MgO (Fm-3m) / AFQMC / K0 160 GPa [experiment: bulk modulus 162 GPa (halite)]
Pd3PtAg4 (#21) / GGA-PBEsol / K0 166 GPa
NiIn2SnBi (#156) / GGA-PBEsol / K0 60 GPa
Sc3B4 (#71) / PET-OMAD-S (machine-learned potential) / K0 130 GPa
RbBa2TaO5 (#71) / SevenNet-l3i5+D3(BJ) (machine-learned potential) / K0 83 GPa
Al3AsSb2 (#44) / PET-OMat-S (machine-learned potential) / K0 54 GPa
HfZrMoN3 (#187) / GGA-PBEsol / K0 292 GPa
AcTlSe2 (#166) / GGA-PBEsol / K0 38 GPa